Calculated properties

TiSiC2 in P63mc, +3.6% shear deformation between [0001] and [11-20] by PBEsol (remark: doubtful) => direction-averaged optical dielectric constant 15.15, n_avg (long-wavelength limit, mean over directions) 3.892